Crystal & Space group & Theory & Remark & Heat of formation [eV/atom] \\
\hline
rhombohedral In₃Ga₃AlAs₇ & R3m & DFT (r2SCAN) & - & -0.43 \\
Ir4Ga3Ge & P4/mmm & PET-OMat-S (machine-learned potential) & - & -0.28 \\
tetragonal BaPtSn₂Si & I4mm & DFT (r2SCAN) & - & -0.68 \\
In3GaN3Sb & Cm & AM05 & doubtful: it includes the strain energy of another functional's geometry & 0.13 \\
tetragonal VMoO₅ & P4/n & BEEF-vdW & doubtful: it relaxed to a cell whose proportions differ from the given one's by over 8% & -2.20 \\
rhombohedral Ba₃Mg₃AsN₂H₃ & R3 & DFT (PBEsol) & - & -0.58 \\
monoclinic HfVSe₂Te₂ & P2/m & HSE06+D3(BJ) & - & -0.96 \\
monoclinic LuYO₃ & P2₁/m & N12 & doubtful: it includes the strain energy of another functional's geometry & -3.34 \\
trigonal ordered Sn₀.₂Si₀.₈C & P3m1 & DFT (r2SCAN) & - & -0.02 \\
V2TaIr & P42/mmc & r²SCAN+rVV10+SOC & - & -0.48 \\
monoclinic Rb₂SiGeH₆ & Pm & SCAN+rVV10 & - & -0.20 \\
orthorhombic Ga₂TaBiO₈ & Cmmm & DFT (PBEsol) & - & -1.85 \\
orthorhombic LaYCu₂Ga₆ & Amm2 & DFT (r2SCAN) & - & -0.57 \\
monoclinic ordered Hf₁.₇₅Zr₀.₂₅Al & Cm & AM05 & doubtful: it includes the strain energy of another functional's geometry & -0.20 \\
orthorhombic WMoSiN & Pmm2 & RPA@r²SCAN & - & -0.07 \\
TiMoGe & I4/mmm & MACE-MPA-0 (machine-learned potential) & - & -0.46 \\
tetragonal Rb₂TeBr₄ & I4/mmm & DFT-LDA & - & -1.44 \\
tetragonal PdFe₈ & I4/mmm & optB88-vdW & doubtful: it includes the strain energy of another functional's geometry & 0.04 \\
tetragonal LuTeCl & P4/nmm & rMS-RPBEl & - & -1.50 \\
monoclinic Ta₂NbGeSi₅ & C2 & DFT (r2SCAN) & - & -0.44 \\
tetragonal Li₆S₂Se & I4/mmm & PET-OMat-S (machine-learned potential) & - & -1.33 \\
monoclinic Zr₂RhGe & P2₁/m & DFT (PBEsol) & - & -0.82 \\
Hf2ZrIn & P4/mmm & DFT (r2SCAN) & - & -0.14 \\
trigonal NbMoN & P31m & MACE-MPA-0 (machine-learned potential) & - & -0.58 \\
trigonal Ga₃SbN₃As & P3m1 & DFT-LDA & - & -0.45 \\
LaHf2Ga2 & I4/mmm & DFT (PBEsol) & - & -0.38 \\
trigonal Cs₃F₂I & P3̄m1 & DFT (PBEsol) & - & -2.29 \\
rhombohedral HgCd₃S₃Se & R3m & PET-OMAD-S (machine-learned potential) & - & -0.50 \\
rhombohedral Sc₆TaO₁₂ & R3̄ & DFT (PBEsol) & - & -3.37 \\
tetragonal ScPt₅Si & P4/mmm & MS-PBEl & - & -0.97 \\
rhombohedral RbKO & R3̄m & AM05 & - & -1.12 \\
ScAgGa & P-6m2 & DFT (r2SCAN) & - & -0.48 \\